r2SCAN+rVV10 run on β-Si3N4 (0001) facet functionalized with NH2 at 6.0/nm² and NH at 6.0/nm², Cl atom (in ClF, which has no bond to the surface; bonded to F) of reacted ClF3 (split into ClF2 (with no bond to the surface) and F (on N)), surface coverage 0.67 nm⁻² (remark: other products may be lower) finished: d(Cl–F) = 1.76 Å, height h above the top non-H atom of the adsorbate-free slab = 1.9 Å